Calculated properties

We ran AM05 on Hf₃Al (Pm3̄n, No. 223) (remark: without LO-TO splitting) and found that its highest Γ-point phonon frequency is 254 cm⁻¹.